We ran G0W0 with spin-orbit coupling on Na3LiAl4Te8 (P-4) and found that its theoretical band gap is 3.71 eV.